| Crystal | Space group | Theory | States at Fermi level with spin-orbit coupling [per eV per atom] |
|---|---|---|---|
| RhCu2Sn4 | R-3m | r2SCAN meta-GGA | 0.36 |